| formula | space group | system | method | remark | result |
|---|---|---|---|---|---|
| wurtzite AlN doped with 8.33% La on the cation sites | - | (0001) film, equibiaxial strain 0%, one SQS realization (Al44La4N48), single polarization domain | GGA-PBEsol | not checked against measurements | piezoelectric constant e33 1.61 C/m²; piezoelectric constant e31 -0.63 C/m²; piezoelectric constant e15 -0.47 C/m²; piezoelectric constant e31,f of a clamped film -1.19 C/m² |
| cubic BAs | - | Cu on B's site, charge -2, no free-carrier scattering, 1e20 defects/cm³ | PBEsol (partly with r2SCAN force constants) + T-matrix and Boltzmann transport | the same calculation in r2SCAN missed its lab check on dopants that give free carriers | mean phonon-defect scattering rate from the force-constant change alone (1.5 THz) 0.26 ns⁻¹; mean phonon-defect scattering rate from the force-constant change alone (2 THz) 0.90 ns⁻¹; mean phonon-defect scattering rate from the force-constant change alone (3 THz) 8.5 ns⁻¹; mean phonon-defect scattering rate from the force-constant change alone (4 THz) 100 ns⁻¹; mean phonon-defect scattering rate from the force-constant change alone (6 THz) 50 ns⁻¹; mean phonon-defect scattering rate from the force-constant change alone (8 THz) 29 ns⁻¹ |
| orthorhombic Pca2_1 ZrO2 doped with Ge on 3.12% of the cation sites, with uncompensated vacancies on 3.12% of the O sites | - | unstressed, one Zr31GeO62 special quasi-random structure, single-domain, long axis labelled 1, positive 3 along the polarization relative to the fluorite parent phase | GGA-PBEsol | not checked against measurements | elastic constant C44 76 GPa; elastic constant C55 78 GPa; elastic constant C66 106 GPa |
| amorphous Si3N4 with 4.3 NH2 and 4.3 NH per nm² | - | reaction N-H* + Ru(acac)3 → N-Ru(acac)2* + Hacac (Ru(acac)3 = tris(acetylacetonato)ruthenium) at a full inhibitor layer of acetic acid (bound by AcOH + NH2* → C2H3O2* + NH3; 4.3 per nm²), 1.16 nm² cell | r2SCAN+rVV10 | not checked against measurements; crowded by its periodic images; from a constrained structure, not a true saddle; its edge-sharing tetrahedra may be unusually reactive; one patch of a glass that a learned potential made; the slab has a lower form | activation barrier (from the adsorbed state) 3.81 eV |
| clean Ir(111) | - | Ge atom (in GeH; bonded to H, and to 3 Ir of the surface) of reacted GeH4 (split into GeH (on Ir) and 3 × H (on Ir)), adsorbed at a surface density of 0.98 × 10¹⁴ per cm² | PBEsol ΔSCF on r2SCAN+rVV10 geometries | not checked against measurements; a 3p hole stands in for the 3d one; other products may be lower | core-level Ge 3d5/2 binding-energy shift (relative to Ge bonded to 4 H in gaseous GeH4, after adding the adsorbate-free surface's work function) -1.78 eV |
| isolated neutral Si–P atom pair | - | lowest-lying state found, rV(r)/(Z_1Z_2) in atomic units | scalar-relativistic r2SCAN | not checked against measurements | screening function (0.4 Å apart) 0.136; screening function (0.45 Å apart) 0.116; screening function (0.5 Å apart) 0.0949; screening function (0.6 Å apart) 0.0644; screening function (0.7 Å apart) 0.0454; screening function (0.8 Å apart) 0.0332 |
| dihafnium silicide | I4/mcm | 0.2 at.% Si-rich | RPBE + dilute-defect thermodynamics | the same calculation in r2SCAN missed its lab check on diffusion in compounds; a lower path may exist | effective activation energy at 300 °C of diffusion by the Hf interstitial, formation plus migration (along c) 8.62 eV |
| *SiHCl2 → *SiCl2 + *H on Mo5Si3(110) (Si-terminated) | - | - | RPBE//rev-vdW-DF2 | - | activation barrier from the adsorbed reactant 0.75 eV |
| WOI2(ads) → WI2(ads) + O(ads) on the W(110) surface | - | - | r2SCAN+rVV10//rev-vdW-DF2 | this method puts whole depositions too far uphill; a bond is so stretched that an adsorbate may be little more than its pieces | reaction energy (each species adsorbed separately) -0.83 eV |
| H2SO4-mediated Si–N bond cleavage in the Si(NHSiH3)3-NH2 cluster model of SiN_x in water | - | associative route in 1 M pre-associated etchant with 3 extra explicit solvent waters | ωB97M-V/SMD//B3LYP-D4 | this method missed its lab check | Gibbs energy of the reactant complex relative to the separated reactants (25 °C) -32.6 kJ/mol; Gibbs energy of the first intermediate relative to the separated reactants (adduct, 25 °C) -8.7 kJ/mol; Gibbs energy of the second transition state relative to the separated reactants (2 H transfers, 25 °C) -1.5 kJ/mol; Gibbs energy of the second intermediate relative to the separated reactants (adduct, 25 °C) -41.9 kJ/mol; Gibbs energy of the third transition state relative to the separated reactants (Si-N breaks, 25 °C) -17.7 kJ/mol; Gibbs energy of the product complex relative to the separated reactants (25 °C) -90.6 kJ/mol |
| O atom loss from gaseous Ni(O)H to form NiH | - | - | ωB97M-V//ωB97X-D3(BJ) | not checked against measurements; a ground state's spin is unsure | bond dissociation energy at 0 K 2.85 eV |
| hydrogen-covered 2×1 silicon (001) surface | - | band of the rock of SiH2 bonded to two Si (mixed with the rock of GeH2 bonded to two Si; one mode per cell) at the reacting site before the step H* + H* → H2(g) (with one atom from each of two neighbouring top atoms that aren't dimerised (SiH-H and GeH-H); each site atom also has an outer H), slab model with a cell area of 2.4 nm² | GGA-PBEsol | not checked against measurements; less sure, as it couples to atoms that were held; rough, from few k-points | infrared intensity (per cell, summed over both in-plane directions) 3.7 km/mol |
| amorphous InGaZnO4 of low density (5.24 g/cm³) | - | O atom (bonded to 2 In and 1 Ga; 3.25 Å from the defect) at an O vacancy holding two H (charge 0; as two H on metals; the missing O was bonded to 2 Ga and 1 Zn; nearest metals Zn at 1.7 Å, Ga at 2.0 Å, Ga at 2.7 Å, Zn at 2.8 Å and Zn at 3.5 Å) | r²SCAN | not checked against measurements; a learned potential made the glass; includes a lasting rearrangement of the glass; with the core hole its sign may differ | initial-state O 1s binding-energy shift (relative to its element's mean in the defect-free film) 0.23 eV; initial-state O 1s binding-energy shift (relative to the same atom without the defect) 0.04 eV |
| ruthenium boride (Ru2B3) | P6_3/mmc | structure optimized with r2SCAN | HSE06 + Boltzmann transport with a constant mean free path | the same calculation in r2SCAN missed its lab check; a component's sign depends on the scattering that is assumed | ordinary weak-field Hall coefficient at 295 K (negative if electron-like) (field along a) 3.77 ×10⁻¹⁰ m³/C; ordinary weak-field Hall coefficient at 295 K (negative if electron-like) (field along c) -1.09 ×10⁻¹⁰ m³/C; ordinary weak-field Hall coefficient at 295 K (negative if electron-like) (averaged over directions) 2.15 ×10⁻¹⁰ m³/C |
| MgAg2In intermetallic | Fm-3m | structure optimized with r2SCAN | LAK | the lattice has imaginary phonons at 295 K in one or more functionals | product ρλ of resistivity and mean free path (constant mean free path) 12.3 ×10⁻¹⁶ Ω m² |
| monoclinic zirconium(IV) oxide | P2_1/c | C_O-C_O associate, charge +4, at a 3-fold site of O, C1 symmetry, local vibrational mode: the 3rd highest of 3 | r²SCAN | its lab check passed, but had no case like this | isotope shift of the harmonic wavenumber (¹³C in place of ¹²C at both of the defect's C) -15.4 cm-1 |